DFT results

crystal, case, theory, remark, "infrared intensity (per cell, field normal to the surface) [km/mol]"
hydroxylated (101) face of α-cristobalite SiO₂ with 4.9 OH nm⁻² present as single silanols, "band of the Si-O stretch of O bonded to Ge and Si (mixed with the bend of OH bonded to Ge; Ge-O stretch of O bonded to Ge and Si; 2 modes per cell) at the reacting site before the step Ge-O-H* + HfCl4 → Ge-O-HfCl3* + HCl (earlier: GeCl4 binds at O-H and loses Cl as HCl, then H2O replaces the grafted group's Cl with OH, releasing HCl (three times)), slab model with a cell area of 1.6 nm²", r²SCAN+rVV10, not checked against measurements, 360
OH-terminated amorphous InGaZnO₄ (6.9 OH nm⁻²), "band of the bend of OH bonded to Ga and In (the 2nd highest in wavenumber of 4 such; one mode per cell) at the reacting site after the step O-H* + WF6 → O-WF5* + HF, slab model with a cell area of 1.2 nm²", rev-vdW-DF2, "not checked against measurements; one small patch, and a learned potential made the glass; the product may have lower forms", 1.5
H/Si(001)-(2×1) (fully covered apart from the reacting sites), "band of the antisymmetric deformation of GeH3 bonded to Si (mixed with the antisymmetric deformation of GeH3 bonded to Ge; 2 modes per cell) at the reacting site after the step Ge2H6(g) → GeH3* + GeH3* (at the two atoms of one dimer (bare Si and bare Ge)), slab model with a cell area of 2.4 nm²", r²SCAN+rVV10, not checked against measurements; the product may have lower forms, 2.0
(0001) surface of β-Si₃N₄ bearing 6.0 NH₂ and 6.0 NH per square nanometer, "band of the wag of NH2 bonded to Hf and Si (the lower in wavenumber of 2 such; one mode per cell) at the reacting site after the step N-HfCl2(NH2)* + NH3 → N-HfCl(NH2)2* + HCl (earlier: HfCl4 binds at N-H and loses Cl as HCl, then NH3 replaces the grafted group's Cl with NH2, releasing HCl), slab model with a cell area of 1.5 nm²", r²SCAN+rVV10, not checked against measurements; the product may have lower forms, 26